Calculated properties

DFT-r2SCAN predicts that GaIrRhTa (I4̄m2) has a 4s orbital population per Ga atom (occupied states) of 1.1, an occupied Ga 4s band centre relative to EF of -8.23 eV, a 4p orbital population per Ga atom (occupied states) of 2.4 and an occupied Ga 4p band centre relative to EF of -4.58 eV.

DFT-r2SCAN predicts that B₆Ba₃Rh₈ (Fmmm) has an absorption cross section per unit volume of a small sphere in water from 400 to 700 nm of 16 μm²/μm³ and an absorption cross section per unit volume of a small sphere in water from 700 to 1350 nm of 5.8 μm²/μm³.

r2SCAN + SOC gives C₁₅H₁₁NO₃S (P1̄) a valence-band spin splitting of 0.00 meV, a valence-band spin-splitting strength αv of 0.00 eV Å, a spin splitting ΔCB of 0.00 meV and a coefficient α of the linear-in-k spin splitting in the conduction band of 0.00 eV Å.

DFT-r2SCAN predicts that BaGeSi (P2₁3) has a bulk-to-shear modulus ratio of 1.55, a longitudinal acoustic velocity of 4.40 km/s, a transverse elastic wave velocity vt of 2.59 km/s, an average speed of sound of 2.87 km/s, a Debye temperature θD of 286 K and a κL,min of 0.60 W/m-K.